Computed values

aluminum (111) (clean starting surface, added chlorine coverage 14.5 nm⁻²), recoil ejection of AlCl from the surface, kick along the outward normal to the group fragment of 1 Al and 1 Cl as a whole with ligands that it shared with its neighbours, which has 8 Al-Al and 1 Cl-Al bonds to the surface and whose Al lies 5.68 Å below the highest atom, 0.83 nm² cell at 0 K by DFT (r2SCAN) -> mean length of its Al-Al bonds to the surface (before the kick) 2.85 Å, length of its Cl-Al bond to the surface (before the kick) 2.18 Å, Al-Cl bond length within the group (before the kick) 2.59 Å, total Bader charge of the group (before the kick) -0.46 e, Bader charge of the kicked Al (before the kick) 0.38 e, mean Bader charge of the Al bonded to it (before the kick) 0.42 e